{"compound": "a-InGaZnO4", "system": "In atom (bonded to 6 O; 3.03 Å from the defect) at interstitial H (charge -1; as a hydroxyl; nearest metals Ga at 2.6 Å, Zn at 2.6 Å, Zn at 2.7 Å, In at 3.0 Å and Ga at 3.2 Å)", "method": "HSE06 on r2SCAN geometries", "remark": "such values missed their lab check, which had only other elements; a learned potential made the glass; it may ionize in a larger cell; metals trap two of the electrons, and in HSE06 such forms are almost never as stable as charge +1; includes a lasting rearrangement of the glass; the sign means little, as η is near 1", "¹¹⁵In quadrupole coupling C_Q (eQV_zz/h) [MHz]": -190}
{"compound": "hydroxylated α-cristobalite SiO2(101) (single silanols, 4.9 OH/nm²)", "system": "intact adsorbed TaF5, 0.61 nm⁻² coverage", "method": "r2SCAN on r2SCAN+rVV10 geometries", "vacuum-level shift upon adsorption (vs. the adsorbate-free surface) [eV]": 0.28}